{"formula": "tetragonal ordered Al0.5Ga0.5P", "sg": "P-4m2", "xc": "LDA", "ΔE_mix vs. F-43m GaP and F-43m AlP [meV atom⁻¹]": 4.571}